Computed values

DFT (PBEsol) gives B randomly substituted for C in cubic TaC in Fm-3m, No. 225 (2.9 defects per 100 lattice sites, i.e. 6% of the C sublattice) a typical B–B nearest-neighbor distance of 4.74 Å, a typical separation of B from its nearest C neighbour of 3.14 Å, a typical separation of B from its nearest Ta neighbour of 2.24 Å, a typical C–C nearest-neighbor distance of 3.14 Å, a typical separation of C from its nearest Ta neighbour of 2.22 Å and a typical Ta–Ta nearest-neighbor distance of 3.13 Å.
DFT (PBEsol) gives B atoms randomly occupying interstitial sites in cubic Cu in Fm-3m, No. 225 (2.9 defects per 100 lattice sites) a typical B–B nearest-neighbor distance of 4.30 Å, a typical separation of B from its nearest Cu neighbour of 1.94 Å and a typical Cu–Cu nearest-neighbor distance of 2.48 Å.
DFT (PBEsol) predicts that B atoms randomly occupying interstitial sites in cubic Al in Fm-3m, No. 225 (2.9 defects per 100 lattice sites) has a typical B–B nearest-neighbor distance of 5.31 Å, a typical separation of B from its nearest Al neighbour of 2.12 Å and a typical Al–Al nearest-neighbor distance of 2.78 Å.
DFT (PBEsol) gives randomly placed B atoms on N sites in Ta2N in P-3m1 (12.1 per 100 lattice sites, or 36% of the N sites) a typical B–B nearest-neighbor distance of 3.10 Å, a typical separation of B from its nearest N neighbour of 3.09 Å, a typical separation of B from its nearest Ta neighbour of 2.20 Å, a typical N–N nearest-neighbor distance of 3.09 Å, a typical separation of N from its nearest Ta neighbour of 2.16 Å and a typical Ta–Ta nearest-neighbor distance of 2.97 Å.
DFT (PBEsol) gives B randomly substituted for Si in cubic CoSi in P213, No. 198 (3.1 defects per 100 lattice sites, i.e. 6% of the Si sublattice) a typical B–B nearest-neighbor distance of 3.59 Å, a typical separation of B from its nearest Si neighbour of 2.62 Å, a typical separation of B from its nearest Co neighbour of 2.16 Å, a typical Si–Si nearest-neighbor distance of 2.69 Å, a typical separation of Si from its nearest Co neighbour of 2.28 Å and a typical Co–Co nearest-neighbor distance of 2.67 Å.
DFT (PBEsol) gives B atoms randomly occupying interstitial sites in hexagonal Ru in P63/mmc, No. 194 (12.0 defects per 100 lattice sites) a typical B–B nearest-neighbor distance of 2.93 Å, a typical separation of B from its nearest Ru neighbour of 2.02 Å and a typical Ru–Ru nearest-neighbor distance of 2.58 Å.
DFT (PBEsol) predicts that B atoms randomly occupying interstitial sites in cubic Ta in Im-3m, No. 229 (6.0 defects per 100 lattice sites) has a typical B–B nearest-neighbor distance of 4.16 Å, a typical separation of B from its nearest Ta neighbour of 2.10 Å and a typical Ta–Ta nearest-neighbor distance of 2.76 Å.